With PBEsol+DMFT, we obtain for HfMn4As2 [P42/mnm] a largest lasting moment of a d shell in the paramagnet of 0.700 μB, a largest instantaneous moment of a d shell of 2.114 μB and a mass enhancement of the quasiparticles of 1.835.
Calculations on a slab model of the (100) surface of ZrCoPt<sub>2</sub> (about 8 Å thick ({110} on the underlying tetragonal axes)) with LDA yield a net magnetic moment of 0.3 μB/atom.
Calculations on a neutral arsenic vacancy defect (VAs) (next to 2 Ga and 2 In) in InGa<sub>2</sub>Al<sub>3</sub>As<sub>6</sub> [Pmm2] (24-atom cell, from the pure elements) with SOGGA yield a formation energy of 2.4 eV.
Calculations on Sr<sub>2</sub>NiRu<sub>3</sub>Ge<sub>4</sub> [C222] with r²SCAN yield a density of 7.270 g/cm³, a mean distance to the nearest neighbour of 2.596 Å, a lattice constant a of 5.952 Å, a lattice constant b of 10.67 Å, a lattice constant c of 5.951 Å and a mean distance from Ru to its 4 nearest neighbours of 2.419 Å.